Simulation summary

V3OF5 in Pmn21, No. 31 / r2SCAN+U / atomic volume 11.9 Å³ per atom
Tl3MoCl5 in P21/m, No. 11 / r2SCAN+U+rVV10 / atomic volume 29.2 Å³ per atom